{"formula": "In4AlAs3Sb2(11-20) surface", "sg": "R3m, No. 160", "case": "8.7 Å thick", "xc": "r²SCAN", "VBM depth below vacuum [eV]": 5.06}